Computed values

Ba4BiInO8 in Cmmm
functional: r²SCAN
ρ: 6.88 g/cm3
energy above the convex hull of competing phases: -54 meV/atom
atomization energy per atom: 4.91 eV/atom

CdGa4Sb4S in R3m
functional: r²SCAN+rVV10
ρ: 5.44 g/cm3
energy above the convex hull of competing phases: 8 meV/atom
atomization energy per atom: 3.09 eV/atom

tetragonal LiAlTe2 in I-42d, #122
functional: r²SCAN+rVV10
ρ: 4.05 g/cm3
energy above the convex hull of competing phases: -56 meV/atom
atomization energy per atom: 3.42 eV/atom

monoclinic Nb5Mo5Si6 in Cm, #8
functional: r²SCAN
ρ: 7.66 g/cm3
energy above the convex hull of competing phases: 60 meV/atom
atomization energy per atom: 6.03 eV/atom
N(EF): 0.57 per eV per atom

arsenopyrite-type RuSbTe
functional: r²SCAN+rVV10
ρ: 8.72 g/cm3
energy above the convex hull of competing phases: -35 meV/atom
atomization energy per atom: 4.36 eV/atom
expt.: density 8.87 g/cm³ (arsenopyrite type, 298 K, X-ray density)

orthorhombic MgZnTeSe in I2_12_12_1, #24
functional: r²SCAN+rVV10
ρ: 4.50 g/cm3
energy above the convex hull of competing phases: 79 meV/atom
atomization energy per atom: 3.10 eV/atom

tetragonal Pd6Cu7 in I4/mmm, #139
functional: r²SCAN
ρ: 10.55 g/cm3
energy above the convex hull of competing phases: 1 meV/atom
atomization energy per atom: 4.11 eV/atom
N(EF): 0.32 per eV per atom

orthorhombic LaPt5Ge3 in Cmcm, #63
functional: r²SCAN
ρ: 13.36 g/cm3
energy above the convex hull of competing phases: 44 meV/atom
atomization energy per atom: 5.61 eV/atom
N(EF): 0.34 per eV per atom

hexagonal Hf2In3C4 in P6_3/mmc, #194
functional: r²SCAN
ρ: 9.28 g/cm3
energy above the convex hull of competing phases: 715 meV/atom
atomization energy per atom: 5.36 eV/atom
N(EF): 0.16 per eV per atom

hexagonal SrPd5 in P6/mmm, #191
functional: LDA
ρ: 9.80 g/cm3
energy above the convex hull of competing phases: -3 meV/atom
N(EF): 0.84 per eV per atom
expt.: density 9.266 g/cm³ (Cu5Ca type)

tetragonal Hf5Ru3 in P4/mmm, #123
functional: r²SCAN
ρ: 13.78 g/cm3
energy above the convex hull of competing phases: 45 meV/atom
atomization energy per atom: 6.94 eV/atom
N(EF): 0.61 per eV per atom

monoclinic Fe15CoP64 in C2, #5
functional: r²SCAN
ρ: 4.24 g/cm3
energy above the convex hull of competing phases: 37 meV/atom
atomization energy per atom: 3.96 eV/atom